compound, case, method, remark, log10 of the rate coefficient in 1/s at 200 °C, log10 of the rate coefficient in 1/s at 300 °C, log10 of the rate coefficient in 1/s at 400 °C
N in-diffusion at Sc-terminated ScSi(010), "c < a < b, 5.2 N nm⁻² adsorbed layer with 3 atoms per cell, most weakly bound atom from its lowest-energy site on the surface to its lowest-energy site at depth 0 to 2.15 Å, other atoms of the layer left on the surface", RPBE + harmonic transition-state theory on rescaled rev-vdW-DF2 geometries and vibrations, not checked against measurements; a lower route may have been missed, 6.0, 7.2, 8.0